Calculated properties

| Compound | Symmetry | Case | Method | Remark | Result |
|---|---|---|---|---|---|
| IrRh4Al5 | P4/mmm | neutral antisite Al on the Ir sublattice (AlIr), 40-atom supercell, referenced to the pure elements | PBEsol | - | E_form 2.36 eV |
| HgZn3STe3 | P3m1 | neutral antisite Hg on the Zn sublattice (HgZn) (next to 3 S and 1 Te), 32-atom supercell, referenced to the pure elements | TM | doubtful: it includes the strain energy of another functional's geometry | E_form 0.40 eV |
| PdCu2Si | Fmmm | - | HSE06 | - | calculated band gap 0.00 eV |
| LiYS2 | I41/amd | - | DD-r²SCANH | - | calculated largest energy gap near the Fermi level 3.534 eV; calculated energy separation between the highest filled and lowest empty states 3.534 eV |
| CaCu3Ge4O12 | Im-3 | - | MACE-MPA-0 (machine-learned potential) | - | bulk elastic modulus 186 GPa |
| W5GeSi9 | I4mm | Nb substituting for W (site 1 of 5), 5% Nb | rev-vdW-DF2 | - | density of states within about 0.4 eV of the Fermi energy 0.163 states/eV per atom |
| MoWNi4Si6 | Pm | - | PET-OMat-S (machine-learned potential) | - | formation enthalpy -0.40 eV atom⁻¹ |
| (0 1 0)-oriented MgCdS2 surface | Cm | 10.2 Å thick film | r2SCAN | - | electron affinity (EA) 3.60 eV |
| 3R-MoS2 | R3m | As substituting for S (site 1 of 2), 12.5% As | rVV10 | - | calculated largest energy gap near the Fermi level 0.513 eV; calculated energy separation between the highest filled and lowest empty states 0.000 eV |
| Sr2Cu4GeAs3 | C222 | Sr-site Ca (CaSr), 1/6 substitution | HISS | - | density of states within about 0.4 eV of the Fermi energy 0.234 states/eV per atom |
| Ag4Al3 | C2/m | - | HSE12s | - | density of states within about 0.2 eV of the Fermi energy 0.260 states/eV per atom |
| Co2NiGa3 | P4/mmm | - | PBEsol | - | density of states within about 0.2 eV of the Fermi energy 0.523 states/eV per atom; VRH shear modulus G 66.01 GPa; VRH-averaged elastic modulus E 177.6 GPa; second-order elastic constant C11 261.3 GPa; second-order elastic constant C12 142.1 GPa; second-order elastic constant C13 178.4 GPa |
| Rh8AlGa7 | R3 | - | PBEsol | - | formation enthalpy -0.68 eV atom⁻¹ |
| Ti5Al2CN2 | R-3m | Zr substituting for Ti (next to 6 N), 1 in 20 | r2SCAN | - | energy of substitution 0.49 eV |
| Hf3ZrMn4Rh4Ge4 | P-43m | - | HSE06 | - | density 11.12 g/cc; average nearest-neighbour interatomic distance 2.655 angstrom; lattice parameter along the a axis 6.138 angstrom; average distance from Zr to its 8 nearest neighbors 2.664 angstrom; average distance from Hf to its 8 nearest neighbors 2.656 angstrom |
| Cs4ClI3 | Cmmm | neutral interstitial I (I(i)), 32-atom host supercell | r2SCAN | doubtful: the cell, or its vacuum, may be too small for this result | max. displacement of host atoms 3.688 angstrom |